Q: What does HSE12s give for Mg3BN3 (space group P4/mmm) (+2% biaxial strain in the (001) plane, other dimensions held)?
A: The calculated energy gap is 1.23 eV.

Q: What does RS-DDH give for Mg₂Nb₂O₇ (space group No. 12)?
A: The calculated energy gap is 6.04 eV.

Task: estimate the HSE result for ordered BaYO₂I₀.₅Br₀.₅ (space group No. 99) (at the lattice parameters of Sr₂Y₂O₄IBr).
Answer: calculated energy gap 3.97 eV

Task: estimate the HSEsol result for Cu₂CdGeTe₄ (space group No. 82).
Answer: calculated energy gap 0.41 eV

Q: What does r²SCAN give for ordered Ge₀.₈₇₅Si₀.₁₂₅ (space group No. 115)?
A: The calculated energy gap is 0.48 eV.

Task: estimate the evGW@r2SCAN result for CdB₂O₄ (space group No. 87) (-2.4% [001] uniaxial strain).
Answer: calculated energy gap 5.61 eV

Q: What does M06-SX give for V4Mo3Ru2 (space group P-3m1) (at 8 GPa)?
A: The calculated energy gap is 0.00 eV.

Q: What does vdW-DF-cx give for PdIn (space group Pm-3m) (+3% biaxial strain in the (111) plane, other dimensions held)?
A: The calculated energy gap is 0.00 eV.
As measured, unstrained PdIn (B2, Pm-3m) has a band gap of 0 eV (a metal, no gap).

Q: What does GGA-PBEsol give for Au3I2ClBr6 (space group C2/m)?
A: The calculated energy gap is 0.00 eV.

Q: What does HSE give for ordered Si₀.₅Ge₁.₅N₂O (space group No. 1) (+4.5% (001) biaxial strain)?
A: The calculated energy gap is 4.30 eV.

Q: What does HSE give for Y2ScGaN4 (space group Pmm2)?
A: The calculated energy gap is 1.61 eV.

Q: What does PBE0-1/3 give for SiSe2 (space group P21/c) (-3% uniaxial strain along [010])?
A: The calculated energy gap is 4.47 eV.
When unstrained SiSe2 (phase not stated) is measured, the band gap is 2.4 eV.